Simulation summary

sodium copper antimonide NaCuSb<sub>2</sub> (space group No. 33) by HSE06 => theoretical E<sub>gap</sub> 0.69 eV
HfO<sub>2</sub> (hafnium oxide) (space group No. 12) by PBE0 => theoretical E<sub>gap</sub> 7.36 eV [measured: HfO2 (phase not stated): band gap = 5.8 eV (approximate value)]
potassium bismuth oxide KBiO<sub>2</sub> (space group No. 15) by HSE06 => theoretical E<sub>gap</sub> 2.62 eV
In3 Li3 Pt4 Sn1 Ti4 (space group No. 160) by HSE06 with spin-orbit coupling => theoretical E<sub>gap</sub> 1.29 eV